First-principles data

| crystal | system | method | remark | C_Q (e²qQ/h) of ¹⁷O [MHz] |
|---|---|---|---|---|
| reduced-density amorphous InGaZnO$_4$ (ρ = 4.75 g cm⁻³) | O atom (bonded to 1 In, 1 Ga and 2 Zn; 2.67 Å from the defect) at an O vacancy (charge +2; the missing O was bonded to 2 In, 1 Ga and 1 Zn; nearest metals Ga at 2.1 Å, In at 2.2 Å, In at 2.7 Å, Zn at 2.9 Å and Ga at 3.1 Å) | LAK on r²SCAN geometries | such values missed their lab check; a learned potential made the glass; includes a lasting rearrangement of the glass | 1.72 |